DFT results

compound	symmetry	system	theory	remark	result
NiSc3Zn2	P2/m	-	PBEsol+DMFT	-	largest lasting moment of a d shell in the paramagnet 0.068 μB; largest instantaneous moment of a d shell 1.021 μB; mass enhancement of the quasiparticles 1.047
V4Co4Ni	I4/mmm	-	PET-OMat-S (machine-learned potential)	-	bulk modulus 211 GPa
HfNi2Te3	C2/m	-	r2SCAN	-	lattice constant a 20.10 Å; lattice constant b 3.876 Å; lattice constant c 7.308 Å; density 8.050 g/cm³; mean distance to the nearest neighbour 2.564 Å; β of the conventional cell 100.4 °
Ta2N	P-31m	Br substituting for N (site 1 of 2), 1 in 9	optB88-vdW	doubtful: it includes the strain energy of another functional's geometry	substitution energy 8.88 eV
IrPtSi	F-43m	Bi substituting for Si, 1 in 8	vdW-DF3-opt1	doubtful: it includes the strain energy of another functional's geometry	substitution energy 4.34 eV
Cl6NaTl2Y	R-3	neutral thallium-on-yttrium antisite defect (Tl_Y), supercell size: 40 atoms	HISS	-	theoretical widest gap near the Fermi level 4.003 eV; theoretical gap between filled and empty levels 4.003 eV
half-Heusler VRuSb	F-43m	(110) surface, 6.3 Å film	HISS	-	ionization potential 4.60 eV
AgAu3Sn3 (0001) surface	R-3	11.5-Å-thick slab	r2SCAN	-	mean distance to the nearest neighbour 2.743 Å; distance between the film's outermost nuclei 8.976 Å; shortest distance between two atoms 2.714 Å
Cd3Mg2STe4	R3m	-	HISS	-	theoretical smallest direct gap 2.083 eV
AlCoHgRh	F-43m	-	r2SCAN	-	density of states within about 0.4 eV of the Fermi level 0.553 states/eV per atom; spin polarisation near the Fermi level -26.01 %; largest spin moment on one atom 1.553 μB
BIr2NiSc	P4/mmm	neutral missing scandium atom (V_Sc), supercell size: 30 atoms	PBEsol	doubtful: the average over energy may be far from the value at the Fermi level itself, and can even change the other way	density of states within about 0.4 eV of the Fermi level 0.551 states/eV per atom
Si2Ta2Ti (1 0 0) surface	P4/mbm	9.9-Å-thick slab	HSE06	-	theoretical band gap 0.00 eV